DFT results

the reaction Ti(N(CH3)2)2Cl2* + H* → Ti(N(CH3)2)Cl2* + HN(CH3)2* on Al-terminated γ-TiAl(110) by optB88-vdW//rev-vdW-DF2 (remark: this method puts whole depositions too far uphill) -> ΔE_rxn (species adsorbed separately) 0.47 eV
amorphous SiO2, reaction Si-O + HBr → Si-Br + H-O of one molecule with one Si-O bond, at one 1.64 Å bond picked for a low transition state, with the attacked Si bonded to 4 O, and the leaving O to 2 Si at an angle of 128° to the bond by r2SCAN+rVV10 (remark: this method missed its lab check on reaction energies; a learned potential made the glass) -> net reaction energy E_rxn (reference: molecule in vacuum and empty glass matrix, negative values favorable) 0.02 eV
the reaction N2* → 2 N* on Al/Ir-terminated IrAl(110) by r2SCAN+rVV10//rev-vdW-DF2 (remark: not checked against measurements) -> ΔE_rxn (species adsorbed separately) 0.63 eV
Al₂O₃ (amorphous, 7.2 surface F per nm²), reaction MoF6 → MoF5* + F*, 1.11 nm² supercell by r2SCAN+rVV10 (remark: not checked against measurements; one patch of a glass that a learned potential made; the slab has a lower form) -> E(adsorbed products) − E(separated reactants) -2.10 eV
CH₃C(CH)CH₃* → CH₃C(C)CH₃* + H* on the Si-terminated TaSi₂(101̄2) surface by optB88-vdW//rev-vdW-DF2 (remark: not checked against measurements) -> ΔE_rxn (species adsorbed separately) -0.04 eV
pristine Co(0001), reaction Ru(tmm)(CO)3 → Ru(tmm)(CO)2* + CO* (Ru(tmm)(CO)3 = tricarbonyl(trimethylenemethane)ruthenium), 0.84 nm² supercell by r2SCAN+rVV10 (remark: not checked against measurements) -> E(adsorbed products) − E(separated reactants) -3.20 eV
amorphous HfO2 with 6.7 OH per nm², reaction [C2H5S]* + Hf(NMe2)4 → NMe2* + [C2H5S]Hf(NMe2)3 (Hf(NMe2)4 = tetrakis(dimethylamido)hafnium) at a full inhibitor layer of ethanethiol (bound by EtSH + OH* → C2H5S* + H2O; 3.3 per nm²), 1.19 nm² cell by optB88-vdW//r2SCAN+rVV10 (remark: not checked against measurements; in the adsorbed product the ligand only bridges to the surface; one patch of a glass that a learned potential made) -> E(adsorbed products) − E(separated reactants) -0.83 eV
AlO* dissociation to Al* and O* on the Ru(0001) surface by optB88-vdW//rev-vdW-DF2 (remark: this method puts whole depositions too far uphill) -> ΔE_rxn (species adsorbed separately) -0.13 eV
2×1-reconstructed Si₀.₅Ge₀.₅(100) surface, one Cl per dimer atom, etch step (*Ge)2GeCl2 + H(g) → (*Ge)GeHCl2 + *Ge• (H• breaking the Ge-Ge back bond; once the site has reacted with 1 Cl2), at a site where one Ge atom starts bonded to Cl at 2.14, Cl at 2.25, Ge at 2.43, Ge at 2.53 Å, 1.22 nm² cell by HSE06-D3(BJ)//r2SCAN+rVV10 (remark: not checked against measurements; includes the strain of a crowded layer; one random arrangement of the alloy) -> energy change from the separated reactants to the product -2.14 eV
the reaction cyclo[CCCHCHCHCH]* → CCHCHCHCHC* on Ir(111) by RPBE//rev-vdW-DF2 (remark: not checked against measurements) -> ΔE_rxn (species adsorbed separately) -0.09 eV
W native oxide, modeled as a-WO₃ with 4.1 OH/nm², reaction O-H* + RuO4 → O* and (RuO4·H)*, 1.46 nm² supercell by rev-vdW-DF2//r2SCAN+rVV10 (remark: not checked against measurements; one patch of a glass that a learned potential made) -> E(adsorbed products) − E(separated reactants) 0.58 eV
surface step CO₂(ads) → CO(ads) + O(ads) on CsCl-structured RuSi(110) with mixed Ru/Si termination by optB88-vdW//rev-vdW-DF2 (remark: not checked against measurements) -> ΔE_rxn (species adsorbed separately) -1.07 eV
adsorbate reaction HI* + O* ⟶ OH* + I* on the (321) surface of molybdenum by optB88-vdW//rev-vdW-DF2 (remark: not checked against measurements) -> ΔE_rxn (species adsorbed separately) -1.69 eV
reaction Ni(dmap)2* → Ni(dmap)* + dmap* on Ni-terminated δ-Ni2Si(100) (axes b < a < c), dmap: 1-dimethylamino-2-propoxide by r2SCAN+rVV10//rev-vdW-DF2 (remark: this method puts whole depositions too far uphill) -> ΔE_rxn (species adsorbed separately) -1.67 eV
C₂H₂(a) → CHC(a) + H(a) on NiSi(111)-Ni/Si by RPBE//rev-vdW-DF2 (remark: not checked against measurements) -> ΔE_rxn (species adsorbed separately) 0.82 eV
amorphous MoO3 with 4.1 OH per nm² (a model of molybdenum's native oxide), reaction O-H* + MoO2Cl2 → O-MoO2Cl* + HCl at a full inhibitor layer of 3-hexyne (bound by hexyne + H* → C6H11*; 2.7 per nm²), less one molecule per cell,, 1.46 nm² cell by rev-vdW-DF2//r2SCAN+rVV10 (remark: not checked against measurements; one patch of a glass that a learned potential made) -> net reaction energy with reactants and products at infinite separation 0.49 eV
(110)-oriented silicon terminated with one hydrogen per topmost surface atom, reaction Si-H* + SiMe3(NMe2) → Si-NMe2* + SiHMe3 (SiMe3(NMe2) = (dimethylamino)trimethylsilane), 1.25 nm² supercell by r2SCAN+rVV10 (remark: not checked against measurements) -> E(adsorbed products) − E(separated reactants) -0.07 eV, net reaction energy with reactants and products at infinite separation 0.24 eV, desorption energy of the gaseous by-product 0.31 eV
PtCl₂(CO)* → PtCl₂* + CO* over the Si-terminated (011) facet of PtSi (b < a < c) by optB88-vdW//rev-vdW-DF2 (remark: this method puts whole depositions too far uphill) -> ΔE_rxn (species adsorbed separately) 0.50 eV
reaction Ta(NH)* → TaN* + H* on N-terminated ε-TaN(10-11) by r2SCAN+rVV10//rev-vdW-DF2 (remark: this method puts whole depositions too far uphill) -> ΔE_rxn (species adsorbed separately) -0.85 eV
amorphous InGaZnO4 with 6.9 OH per nm², reaction O-H* + O-SiH2(NHtBu)* → (O)2SiH2* + tBuNH2 (later ligand exchange; following O-H* + SiH2(NHtBu)2 → O-SiH2(NHtBu)* + tBuNH2; the grafted Si is bonded to one O of the surface), 1.16 nm² cell by r2SCAN+rVV10 (remark: not checked against measurements; may be largely strain; one patch of a glass that a learned potential made) -> reaction energy ΔE before by-product desorption, products adsorbed 0.58 eV
elementary step SiClI₂* → SiClI* + I* on the Si-terminated (011) surface of IrSi (axes b < a < c) by RPBE//rev-vdW-DF2 (remark: not checked against measurements) -> ΔE_rxn (species adsorbed separately) -0.78 eV
CH₂CH* dissociation to CH₂* + CH* on NbSi₂(101̄2)-Si by rev-vdW-DF2 (remark: not checked against measurements) -> ΔE_rxn (species adsorbed separately) -0.30 eV
the reaction CH3NH* → CH3* + NH* on Co/Si-terminated CoSi2(110) by RPBE//rev-vdW-DF2 (remark: not checked against measurements) -> ΔE_rxn (species adsorbed separately) -0.23 eV
the reaction CH3F* → CH3* + F* on Rh(111) by optB88-vdW//rev-vdW-DF2 (remark: not checked against measurements) -> ΔE_rxn (species adsorbed separately) -0.30 eV